Formula & Space group & System & Theory & Remark & Surface formation energy [J/m2] & experimental value \\
\hline
(10-1)-oriented NbW9 surface & P-1 & - & r²SCAN & - & 3.42 & - \\
(110)-oriented PaHfN2 surface & P4/mmm & - & r²SCAN & - & 1.43 & - \\
(10-12)-oriented SiO2 surface & P6_1 & - & r²SCAN & may be polar & 1.67 & SiO2 (phase not stated): mean surface energy = 0.2577 J/m² (powder, filler surface in air, sum of dispersion and polar components, gravimetric wetting measurement) \\
(0001)-oriented Hf2BSb surface & P6_3/mmc & - & r²SCAN & - & 1.43 & - \\
(10-12)-oriented ZrTa2B6 surface & P6/mmm & - & r²SCAN & - & 2.50 & - \\
(115)-oriented Er2Ta3Ir15 surface & P4/mmm & - & r²SCAN & - & 2.59 & - \\
(001)-oriented CoNi surface & Pmma & - & r²SCAN & - & 2.39 & - \\
Ta3W2SiB2 & I4cm & (103) surface & r²SCAN & - & 3.38 & - \\